Calculations on the wurtzite GaAs(10-10) surface (t_film = 10.3 Å) with LDA yield a mean distance to the nearest neighbour of 2.406 Å, a distance between the film's outermost nuclei of 8.534 Å and a shortest distance between two atoms of 2.353 Å. With PBE, we obtain for the (010) surface of YScInN3 (Imm2) (4.7 Å film) a mean distance to the nearest neighbour of 2.259 Å, a distance between the film's outermost nuclei of 2.610 Å and a shortest distance between two atoms of 2.158 Å. With r²SCAN, we obtain for a (1 1 0) slab of tetragonal Ru₂PtNi₂Al₅ intermetallic (P4/mmm) (t_film = 6.4 Å) a mean distance to the nearest neighbour of 2.486 Å, a distance between the film's outermost nuclei of 4.459 Å and a shortest distance between two atoms of 2.362 Å. Calculations on the Zr₂AlC MAX phase(11-20) surface (P6₃/mmc) (t_film = 4.9 Å) with LDA yield a mean distance to the nearest neighbour of 2.301 Å, a distance between the film's outermost nuclei of 3.113 Å and a shortest distance between two atoms of 2.148 Å. Calculations on a (1 1 0) slab of monoclinic Au₅Ag intermetallic (C2/m) (t_film = 5.4 Å) with PBEsol yield a mean distance to the nearest neighbour of 2.717 Å, a distance between the film's outermost nuclei of 4.122 Å and a shortest distance between two atoms of 2.704 Å. With PBE+D3(BJ), we obtain for a sheet of 3R-MoSe2 (R3m) (3 layers) a mean distance to the nearest neighbour of 2.527 Å, a height between the outermost atoms of 16.05 Å and a mean spacing of the layers of 6.348 Å. With r²SCAN, we obtain for the hcp Hf(10-10) surface (t_film = 21.9 Å) a mean distance to the nearest neighbour of 3.108 Å, a distance between the film's outermost nuclei of 20.07 Å and a shortest distance between two atoms of 3.086 Å. With LDA, we obtain for the (11-20) surface of delta-WN (P-6m2) (5.7 Å film) a mean distance to the nearest neighbour of 2.070 Å, a distance between the film's outermost nuclei of 4.055 Å and a shortest distance between two atoms of 2.048 Å. With PBEsol, we obtain for the AuCu I(1 1 0) surface (t_film = 12.1 Å) a mean distance to the nearest neighbour of 2.644 Å, a distance between the film's outermost nuclei of 10.03 Å and a shortest distance between two atoms of 2.620 Å. Calculations on a 2D slab of monoclinic TaWS₂Se₂ (Pm) (1L nanosheet) with PBE+D3(BJ) yield a mean distance to the nearest neighbour of 2.468 Å, a height between the outermost atoms of 3.464 Å, a lattice constant a of 3.305 Å and a lattice constant b of 5.720 Å. Calculations on the orthorhombic lithium vanadium aluminum oxide Li₂VAlO₄(1 0 0) surface (Pmmn) (t_film = 6.0 Å) with PBEsol yield a mean distance to the nearest neighbour of 1.842 Å, a distance between the film's outermost nuclei of 4.338 Å and a shortest distance between two atoms of 1.756 Å. Calculations on a (11-20) slab of rhombohedral NiFe intermetallic (R-3m) (t_film = 8.8 Å) with PBE yield a mean distance to the nearest neighbour of 2.448 Å, a distance between the film's outermost nuclei of 7.506 Å and a shortest distance between two atoms of 2.411 Å. With PBE, we obtain for the monoclinic ordered AgBr₀.₅I₀.₅(1 0 0) surface (C2/m) (t_film = 19.2 Å) (remark: doubtful: the cells may differ in a second way, such as a distortion that only some of them made, so their differences needn't come from the stated change) a mean distance to the nearest neighbour of 2.776 Å, a distance between the film's outermost nuclei of 18.36 Å and a shortest distance between two atoms of 2.633 Å. Calculations on a (1 0 0) slab of bismite (Bi₂O₃) (t_film = 10.8 Å) with r²SCAN yield a mean distance to the nearest neighbour of 2.156 Å, a distance between the film's outermost nuclei of 10.06 Å and a shortest distance between two atoms of 2.122 Å. Calculations on the gamma-CuTi-type TiAg(1 0 0) surface (t_film = 10.1 Å) with PBEsol yield a mean distance to the nearest neighbour of 2.752 Å, a distance between the film's outermost nuclei of 8.613 Å and a shortest distance between two atoms of 2.638 Å. Calculations on the trigonal lutetium yttrium oxide LuYO₃(11-20) surface (P3m1) (t_film = 7.2 Å) with PBEsol yield a mean distance to the nearest neighbour of 2.122 Å, a distance between the film's outermost nuclei of 5.689 Å and a shortest distance between two atoms of 2.046 Å. With PBEsol, we obtain for the tetragonal ordered MgS₀.₈Te₀.₂(1 0 0) surface (I-4m2) (t_film = 6.2 Å) a mean distance to the nearest neighbour of 2.432 Å, a distance between the film's outermost nuclei of 4.944 Å and a shortest distance between two atoms of 2.379 Å. Calculations on the trigonal InGa₂PAs₂(11-20) surface (P3m1) (t_film = 4.0 Å) with PBEsol yield a mean distance to the nearest neighbour of 2.386 Å, a distance between the film's outermost nuclei of 2.895 Å and a shortest distance between two atoms of 2.290 Å. With PBE+D3(BJ), we obtain for a 2D slab of hexagonal niobium selenide NbSe₂ (P6₃/mmc) (5 ML) a mean distance to the nearest neighbour of 2.591 Å, a height between the outermost atoms of 27.86 Å and a mean spacing of the layers of 6.118 Å. Calculations on the (0001) surface of β-Si3N4 (P63/m) (5.9 Å film) with PBE yield a mean distance to the nearest neighbour of 1.669 Å, a distance between the film's outermost nuclei of 4.853 Å and a shortest distance between two atoms of 1.616 Å. Calculations on a 2D slab of monoclinic titanium tin sulfide TiSnS₄ (C2/m) (2 ML) with PBE+D3(BJ) yield a mean distance to the nearest neighbour of 2.463 Å, a height between the outermost atoms of 8.625 Å and a mean spacing of the layers of 5.688 Å. With PBE+D3(BJ), we obtain for a 2D slab of trigonal ordered InSe₀.₅S₀.₅ (P3m1) (4 ML) a mean distance to the nearest neighbour of 2.598 Å, a height between the outermost atoms of 29.69 Å and a mean spacing of the layers of 8.107 Å. Calculations on the tetragonal sodium cadmium tin sulfide Na₂CdSnS₄(0 0 1) surface (I-42m) (t_film = 13.1 Å) with PBEsol yield a mean distance to the nearest neighbour of 2.555 Å, a distance between the film's outermost nuclei of 12.74 Å and a shortest distance between two atoms of 2.390 Å. With PBE, we obtain for the (11-20) surface of TiAs (P63/mmc) (7.3 Å film) a mean distance to the nearest neighbour of 2.500 Å, a distance between the film's outermost nuclei of 6.055 Å and a shortest distance between two atoms of 2.453 Å.